Crystal & Space group & System & Functional & Ionization potential (IP) [eV] \\
\hline
CaCd2P2 & P-3m1 & (11-20) surface, 8.5 Å film & r2SCAN & 4.47 \\